formula	symmetry	system	method	remark	result
cobalt disilicide	#225	cobalt-site sodium	r2SCAN	-	Bader charge of Na 0.72 e; magnetic moment of Na 0.0 μB; relaxation volume 18.1 Å³; shortest Na-Si distance 2.56 Å
an extra Na atom in amorphous La2O3	-	charge +1, mean over cells	r2SCAN	a learned potential made the glass	Bader charge of Na (at the start of migration) 0.85 e; net spin moment (at the start of migration) 0 μB; distance from Na to its nearest atom (at the start of migration) 2.31 Å; strain energy of the glass (at the start of migration) -0.44 eV
added sodium atom in amorphous SiO₂ with OH/Si = 1/6	-	defect charge +1, ensemble average over cells	r2SCAN	the glass is a bond-switching model	Bader charge of Na (at the start of migration) 0.91 e; net spin moment (at the start of migration) 0 μB; distance from Na to its nearest atom (at the start of migration) 2.35 Å; strain energy of the glass (at the start of migration) 0.43 eV
an extra Na atom in amorphous Si4O5N2	-	charge 0, mean over cells	r2SCAN	a learned potential made the glass; charge or spin leaves the guest in some cells	Bader charge of Na (at the transition state of migration) 0.91 e; net spin moment (at the transition state of migration) 1 μB; distance from Na to its nearest atom (at the transition state of migration) 2.38 Å; strain energy of the glass (at the transition state of migration) 3.27 eV